Calculated properties

optB88-vdW//rev-vdW-DF2 gives the decomposition of surface-bound C<sub>2</sub>H<sub>4</sub> to 2 surface-bound CH<sub>2</sub> fragments on the Mo(111) facet (remark: the same calculation in rev-vdW-DF2 missed its lab check) an energy barrier for the surface reaction from the adsorbed initial state of 1.00 eV and a transition-state level on the energy profile, with the gas-phase reactant as zero of -0.48 eV.
optB88-vdW//rev-vdW-DF2 gives the reaction Ta(HN(CH3)2)(N(CH3)2)(NH)* → Ta(N(CH3)2)(NH)* + HN(CH3)2* on N-terminated ε-TaN(10-11) (remark: the same calculation in rev-vdW-DF2 missed its lab check) an energy barrier for the surface reaction from the adsorbed initial state of 1.31 eV.
rev-vdW-DF2 gives SiClCH3* → SiCH3* + Cl* on Ru(0001) (remark: this method missed its lab check) an energy barrier for the surface reaction from the adsorbed initial state of 0.04 eV.
RPBE//rev-vdW-DF2 gives the dissociation of adsorbed CH<sub>3</sub>N(CH)CH<sub>3</sub> into adsorbed CH<sub>3</sub>N(C)CH<sub>3</sub> and H on Rh(111) an energy barrier for the surface reaction from the adsorbed initial state of 0.38 eV.